Calculated properties

formula	space group	case	functional	remark	classical electron-capture energy barrier from the crossing of the configuration-coordinate curves, initial charge +3 [eV]	Marcus-theory energy barrier to electron capture, initial charge +3 [eV]
monoclinic HfO2	P21/c	interstitial Ti, net spin 1 μB at charge +3 and 0 μB at charge +2	DD-r2SCAN	the spin is unsure; a lower electronic state was found; such barriers missed their lab check, and real ones can be far lower	1.10	0.88